Calculated properties

PBEsol gives tetragonal Ba3SnS5 (#140) ((001) biaxial strain, ε = +1%) a conduction-band effective mass of 0.65 m0.
PBEsol gives orthorhombic cesium copper trichloride (CsCuCl3) (#20) ((001) biaxial strain, ε = +0.5%) a conduction-band effective mass of 3.85 m0.